DFT results

With MACE-MPA-0 (machine-learned potential), we obtain for oxygen incorporated on the nitrogen sublattice (O_N) (site 1 of 3) in Mg₂TiSiN₄ [No. 31] (on 1 of 16 sublattice sites) a substitution energy E_sub of -2.76 eV. Calculations on CaSc₂Pd₂ [No. 127] with r²SCAN yield an enthalpy of formation of -0.65 eV per atom. With PBEsol, we obtain for a (0 1 0) slab of RuIrO₄ [No. 65] (slab thickness = 6.3 Å) a WF of 5.89 eV. With optB88-vdW, we obtain for rock-salt ScS [Fm-3m] a density of states within about 0.4 eV of the Fermi energy of 0.577 states/eV per atom. Calculations on Hf₆CrPb₂ [No. 189] with LDA yield a density of states within about 0.4 eV of the Fermi energy of 0.883 states/eV per atom. With HLE17, we obtain for Si substituting for As in LuPtAs [P63/mmc] (8.33% Si) a density of states within about 0.4 eV of the Fermi energy of 0.245 states/eV per atom. Calculations on V2MnPd6 [C2/m] with r²SCAN yield a magnetic moment of 0.75 μB per atom. Calculations on a neutral vacant barium site (Va_Ba) in BaMg₄GeSi₂ [No. 123] (32 atoms per supercell, pure elements as reference) with HSE06 (remark: doubtful: it includes the strain energy of another functional's geometry) yield a defect formation energy of 3.35 eV. With AM05, we obtain for Hg substituting for In (site 1 of 2) in Cu2ZnIn2S5 [P1] (1 in 8) a calculated gap between the highest occupied and lowest unoccupied levels of 0.000 eV. With PBEsol, we obtain for Nb₄GaSb₂ [No. 140] an average volume per atom of 19.0 A^3/atom. Calculations on a neutral sulfur antisite on the selenium site (S_Se) in ordered ZnS₀.₂₅Se₀.₂₅Te₀.₅ [No. 82] (32 atoms per supercell, pure elements as reference) with PET-MAD-S 1.6 (machine-learned potential) yield a defect formation energy of -0.18 eV. Calculations on Sc₂SbAsS₆ [No. 6] with HSE06+D3(BJ) yield a calculated bandgap of 1.01 eV. With r²SCAN, we obtain for bismuth incorporated on the titanium sublattice (Bi_Ti) in a sheet of HfTi₂Te₆ (on 1 of 8 sublattice sites) a substitution energy E_sub of 2.36 eV. Calculations on a neutral interstitial hydrogen atom (Hᵢ) in D019 Mg₃Y (24-site supercell) with LDA yield a density of states within about 0.4 eV of the Fermi energy of 0.716 states/eV per atom. With r2SCAN+SOC, we obtain for a (112̄0) slab of ordered Ba₀.₅Ca₀.₅AgZn [No. 164] (slab thickness = 4.7 Å) (remark: doubtful) a density of states within about 0.2 eV of the Fermi energy of 0.727 states/eV per atom. Calculations on the neutral selenium self-interstitial (Seᵢ) in ordered W₀.₅Mo₀.₅Se₁.₅Te₀.₅ [No. 25] (24-site supercell) with TASK (remark: doubtful: the cells may differ in a second way, such as a distortion that only some of them made, so their differences needn't come from the stated change) yield a calculated widest gap in the density of states around EF of 0.482 eV and a calculated gap between the highest occupied and lowest unoccupied levels of 0.482 eV.